Calculated properties

Calculations on diffusion of tin-site zirconium via tin vacancies in rutile SnO2 (space group P42/mnm) (path: the lowest for long-range travel, charge -4) with PBEsol (remark: not checked against measurements) yield a diffusion barrier of 3.20 eV, a migration volume (positive if pressure raises the barrier) of -2.8 Å³, a ∂E_m/∂ε_biax in the (001) plane, tensile strain positive of 10 meV/%, a minimum strain derivative of the migration barrier over orientations, uniaxial stress along [100] (tensile strain positive) of -78 meV/% and a largest (most positive) strain coefficient of the migration energy among orientations, under uniaxial tension along [100] of 82 meV/%.
With PBEsol on r2SCAN geometries, we obtain for Pt migration by the vacancy mechanism in TiSi (space group Pnma) (on Si's site, paired with a vacancy of Si, axes b < c < a) (remark: not checked against measurements; an upper bound; activation energies built on it missed their lab check) an E_m along [010] of 3.08 eV, an upper bound on the barrier to 3D long-range migration, E_m of 3.14 eV and a maximum saddle-point energy of the dopant-moving jumps, with the lowest dopant–vacancy pair as zero of 0.64 eV.